A neutral As self-interstitial (As(i)) in ZrCuSiAs (space group P4/nmm, #129) (calculated in a cell of 32 atoms) was studied in r2SCAN+rVV10, where its near-Fermi-level density of states (DOS, window half-width ≈ 0.4 eV) equals 0.296 states/eV per atom.
Within DFT (PBE), In substituting for Ca (InCa) in Pd5CaSe (space group P4/mmm, #123) (substitution level 1/4) is found to have a near-Fermi-level density of states (DOS, window half-width ≈ 0.4 eV) of 0.365 states/eV per atom.